{"compound": "CsLiO4Se", "space_group": "F-43m", "method": "AM05", "remark": "doubtful", "reciprocal of the direction-averaged inverse hole effective mass [m_e]": 2.437}
{"compound": "W4GeSi7", "space_group": "Pmm2", "method": "BEEF-vdW", "atomic volume [Å³/atom]": 13.8}